[PET-MAD-S 1.6 (machine-learned potential)] Fr₂Te₃ (Cmc2₁, orthorhombic): lowest Γ-point phonon frequency excluding acoustic modes (imaginary reported as negative) = 19.99 cm-1